First-principles data

MnBi₂Te₄, atomically thin sheet
functional: DFT-PBEsol
largest spin moment on one atom: 4.050 μB

Sn₂GeSiO₈ [Cmm2], neutral Si antisite on the Sn site (Si_{Sn}) (site 2 of 2), 24-site supercell, all Δμ = 0 relative to the elemental phases
functional: MACE-MPA-0 (machine-learned potential)
defect formation energy: -1.74 eV